Calculations on rock-salt NbN(100) on top of hexagonal Co(0001) with r2SCAN+rVV10 yield an ideal work of separation of 2.64 J/m2, a minimum distance across the interface d_min of 2.49 angstrom and a work function of the film minus that of the substrate of -1.92 eV.
With r2SCAN meta-GGA, we obtain for HfNbS (Pnma, No. 62) a formation energy per atom of -0.91 eV/atom.
Calculations on R-3c Al2O3(0001) on Cmce KO(111) with r2SCAN+rVV10 with HSE06 band edges yield a ΔEv (film relative to the substrate) of -0.321 eV and a ΔEc (film relative to the substrate) of 3.64 eV.
With r2SCAN meta-GGA, we obtain for NaLiSrSiO₄ (I4̄, No. 82) a shear modulus μ of 48 GPa and a Young's modulus E of 123 GPa.
Calculations on tetragonal TiAl(110) on top of β-Li₃Sb(111) with r2SCAN+rVV10 yield a minimum distance across the interface d_min of 2.51 angstrom and an interfacial dipole energy of 1.52 eV.
With r2SCAN+rVV10 with HSE06 band edges, we obtain for P63mc BeO(11-20) on R-3m RbHoSe2(10-14) (remark: 4f levels left out) a ΔEv (film relative to the substrate) of -3.28 eV and a ΔEc (film relative to the substrate) of 3.75 eV.
Calculations on the K/BeTe(110) contact with r2SCAN meta-GGA yield an interface energy E_int of -1.78 J/m2.
Calculations on Ta-terminated tungsten carbide-type TaN(101̄2) covered by Ni(001) with r2SCAN+rVV10 yield an ideal work of separation of 4.70 J/m2, a work of adhesion (capped at twice the metal surface energy) of 4.70 J/m2, a θc of 52.1 degrees and an equilibrium interfacial distance d0 of 1.08 angstrom.